First-principles data

DFT-LDA gives wurtzite GaN with Mg on 8.33% of the cation sites and Zr on 8.33% of the cation sites (stress-free, one quasi-random Ga40Mg4Zr4N48 cell, single domain) (remark: not checked against measurements) an e33 of 1.31 C/m2, an e31 of -0.54 C/m2, an e15 of -0.33 C/m2 and a substrate-clamped piezoelectric coefficient (e31,f) of -0.98 C/m2.
HSE06 on r2SCAN+rVV10 geometries predicts that Hf₀.₅Zr₀.₅O₂ in the tetragonal P42/nmc phase with 6.25% cerium substitution on the cation sublattice (unstressed, disorder represented by a single Hf₁₅Zr₁₅Ce₂O₆₄ quasirandom cell) (remark: not checked against measurements) has a computed electronic band gap (counting any defect levels) of 4.3 eV.
DFT (PBEsol) gives HfO₂:(Al,Nb) in the polar Pca2₁ phase, on 3.12% and 3.12% of cation sites respectively (unstressed, one Hf₃₀AlNbO₆₄ SQS, +P to −P along the lowest unconstrained path located, 32 f.u. switched) (remark: not checked against measurements) a switching barrier E_b of 56.5 meV per formula unit.
LAK + Boltzmann transport with a constant mean free path predicts that hexagonal LaRh₃ (P6₃/mmc) (r2SCAN-optimized geometry) (remark: the same calculation in r2SCAN missed its lab check) has a Hall carrier density at 295 K from the absolute value of the average Hall coefficient of 9.23 ×10²² cm⁻³ and a Hall mobility per nm of mean free path at 295 K of 0.517 cm²/(V s).
rev-vdW-DF2 gives SiSiSi adsorbed on the Ir (111) facet (remark: an adsorbate's atoms are at most weakly bonded to each other; some starts fell apart, so it may be short-lived) a minimum adsorbate–surface Si–Ir distance of 2.36 Å and a Si-Si bond length of the adsorbed species of 2.86 Å.
r2SCAN+rVV10 gives a tetragonal P4mm BaTiO₃(001) ferroelectric capacitor with Al(001) electrodes under short-circuit boundary conditions (17 cation planes thick, ending in BaO, fcc Al strained to fit the film, abrupt single-domain model) (remark: not checked against measurements) a mean out-of-plane polar cation–anion off-centring in the bulk material of 0.14 Å.
B2GP-PLYP-D3(BJ)//ωB97X-D3(BJ) gives the gas-phase dissociative electron attachment e⁻ + GeH2MeCl → GeHMeCl⁻ + H (remark: not checked against measurements) an E_th (thermochemical, 0 K) of 1.39 eV.
r2SCAN+rVV10 gives the reaction HfCp(NMe2)3 → C11H22HfN3* + H* (by C-H scission; HfCp(NMe2)3 = (cyclopentadienyl)tris(dimethylamido)hafnium) at a full inhibitor layer of butanal (bound by butanal → C4H7O* + ½ H2; 4.0 per nm²) on W (110), bare (1.48 nm² of surface per supercell) a Bader charge of the reacting W atom at the transition state of 0.09 e, a Bader charge of the reacting C atom at the transition state of 0.54 e and a Bader charge of the reacting H atom at the transition state of -0.29 e.
DFT (r2SCAN) predicts that an O atom (bonded to 1 In, 1 Ga and 2 Zn; 3.86 Å from the defect) at interstitial H (charge -1; as a hydroxyl; nearest metals Zn at 2.4 Å, Zn at 2.5 Å, Zn at 2.6 Å, In at 3.3 Å and Ga at 3.4 Å) in low-density non-crystalline InGaZnO₄ (mass density 5.53 g/cm³) (remark: not checked against measurements; a learned potential made the glass; it may ionize in a larger cell; metals trap two of the electrons, and in HSE06 such forms are almost never as stable as charge +1; includes a lasting rearrangement of the glass; without the cell's charged background, about 0.2 eV higher per unit of positive charge; with the core hole its sign may differ) has an O 1s binding energy shift without final-state effects, relative to the O average in the defect-free film of 0.26 eV and an O 1s binding energy shift without final-state effects, relative to the same atom in the absence of the defect of -0.01 eV.
RPBE//rev-vdW-DF2 predicts that the reaction SiH3N(CH3)2* → SiH2N(CH3)2* + H* on Si-terminated NbSi2(10-12) (remark: not checked against measurements) has a ΔE of reaction with adsorbates at infinite separation of -0.49 eV.
r2SCAN+rVV10 predicts that a shorted capacitor of polar (Pca21) Hf0.5Zr0.5O2 (111) between N-ended MoN(0001) electrodes (6 cation planes thick, ordered alloy, NiAs-type MoN strained to fit the film, abrupt single-domain model, polarization counted from cubic fluorite, at the interface that the polarization points away from) (remark: not checked against measurements; the electrode is strained by up to 5.4%; an electrode reconstructed) has an interfacial O–N contact density (O in the film, N in the electrode) of 4.4 per nm², a minimum distance between O in the film and N in the electrode of 1.33 Å, an interatomic distance averaged over O(film)···N(electrode) contacts of 1.34 Å, an interfacial Zr–N contact density (Zr in the film, N in the electrode) of 4.4 per nm², a minimum distance between Zr in the film and N in the electrode of 2.42 Å and an interatomic distance averaged over Zr(film)···N(electrode) contacts of 2.50 Å.
DFT (PBEsol) predicts that a (100) superlattice of rutile TiO2 and ZrO2 (2 and 2 cation planes in turn, stress-free, space group Pc) (remark: not checked against measurements) has a lowest Γ-point optical phonon frequency (24-atom cell, no LO-TO splitting) of 88 cm⁻¹ and a Gamma-point frequency of the top optical branch (24-atom cell, nonanalytic term omitted) of 813 cm⁻¹.
ωB97M(2)//PBE0-D3(BJ) gives the gas-phase reaction CH3CHCO → CH2CHCO + H (remark: not checked against measurements) a heat of reaction, ΔH, at 298 K of 378.1 kJ mol⁻¹.
RPBE//r2SCAN+rVV10 gives the reaction Ti* + 4 F* + 4 Hhfac(g) → Ti vacancy + Ti(hfac)4(g) + 4 HF(g) at a top Ti atom (originally bonded to 4 O and 2 F) on fluorinated anatase TiO₂(101), with 10.3 F per nm² (periodic surface cell, 1.16 nm² in area) (remark: r2SCAN+rVV10 missed its lab check on which materials etch) an overall reaction energy per removed atom of 3.87 eV.
PBEsol on HSE06 geometries gives a scandium interstitial defect (Scᵢ) in diamond cubic Si (Fd-3m) (charge +2, spin 1/2, about C3v symmetry, nucleus: Sc with 10 Si at 2.49 to 2.83 Å, part of the defect and with the most spin) (remark: transition-metal guests' couplings missed their lab check; the orbital term is left out, and may be large) an a_iso(⁴⁵Sc) of -10.5 MHz and an anisotropic hyperfine constant b of ⁴⁵Sc (A∥ = a + 2b) of 7.79 MHz.
DFT (PBEsol) predicts that brittle cleavage along a (0001) sheet of In solutes occupying Co lattice sites in hexagonal Co (P6₃/mmc) (4.78 In atoms/nm² (1 per 4 primitive surface cells), charge-neutral supercell, cleaved between atomic layers 1.98 Å apart, In on the relaxed cleavage surface) has a Bader charge on In of 0.30 e, a nearest In–Co separation of 2.609 Å, a signed perpendicular distance Δz of In above the outermost atom of the host of 0.88 Å and an In magnetic moment of 0.08 μ_B.